Calculated properties

Within rev-vdW-DF2, a sheet of Mo2SSeTe2 (space group C2/m) (2 layers) is found to have a VBM depth below vacuum of 4.2 eV.
Sr2PtH6(110) surface (space group Cmce) (10.3 Å slab) was studied in DFT-PBEsol, where its E_vac − E_CBM equals 2.0 eV.
Within DFT-PBEsol, the neutral point defect V_La (site 3 of 3) in La4Sb3O4 (space group C2) (supercell size: 33 atoms) is found to have an average outward movement of the atoms coordinating the defect site of 0.371 Å and a maximum host-atom displacement of 1.595 Å.
ScHfCoCu (space group F-43m) was studied in DFT-PBEsol, where its magnetic moment equals 0.0 Bohr magnetons per atom.
Within DFT (LDA), InTaO3 (space group C2/m) (remark: doubtful) is found to have a hole effective mass (harmonic mean over directions) of 1.694 m_0.
Within r²SCAN+rVV10, MnCrF5 (space group C2/c) is found to have a maximum site-projected spin moment of 4.333 Bohr magnetons.
When undoped MgGeP2 (sphalerite, F-43m) is measured, the band gap is 2.0 eV. Within DFT-HSE06, the point defect Se_Mg in magnesium germanium phosphide (MgGeP2) (space group I-42d) (site fraction 1/8) is found to have a calculated maximum bandgap in the neighbourhood of the Fermi energy of 1.639 eV and a calculated electronic gap between occupied and empty levels of 1.639 eV.
Within DFT-HSE06, Co3PtNi2(11-20) surface (space group P3m1) (3.8 Å slab) (remark: doubtful: the run may have ended in a false, metastable or unconverged electronic or spin state) is found to have a N(E) within ~0.2 eV of EF of 0.205 states/eV per atom and a DOS spin polarization near EF of 28.83 %.
The point defect Cd_Ir in rutile iridium oxide (site fraction 1/8) was studied in SCAN, where its N(E) within ~0.4 eV of EF equals 0.508 states/eV per atom.
A (101) film of ZrTiAg (t ≈ 10 Å, outermost Ag atoms replaced with Li) was studied in DFT-r2SCAN (remark: doubtful), where its WF equals 3.3 eV.
Within DFT-r2SCAN, the neutral point defect V_H in K2H6SnO6 (space group R-3) (supercell size: 60 atoms) is found to have a net μ_spin per cell of 1 Bohr magnetons and a maximum site-projected spin moment of 0.792 Bohr magnetons.
Within DFT-r2SCAN, the point defect F_O (site 1 of 2) in Na5InO4 (space group Pmmn) (site fraction 1/16) is found to have an energy of substitution of -0.6 eV.
Within SG4, Ba3In2As3P (space group Cm) (remark: doubtful: it includes the strain energy of another functional's geometry) is found to have a mixing enthalpy with respect to C2/m Ba3In2As4 and C2/m Ba3In2P4 of 12.83 meV/atom.
Within DFT-r2SCAN, Te substituting for As in InAl3N3As (space group Pm) (1 in 4) is found to have a N(E) within ~0.4 eV of EF of 0.091 states/eV per atom.
Cr substituting for V in VP2O7 (space group P21) (1 in 4) was studied in DFT-r2SCAN (remark: doubtful), where its energy of substitution equals 1.5 eV.
Within DFT-HSE06, MnNi2Al3 (space group P4/mmm) is found to have a N(E) within ~0.2 eV of EF of 0.293 states/eV per atom, a DOS spin polarization near EF of -6.72 % and a maximum site-projected spin moment of 3.436 Bohr magnetons.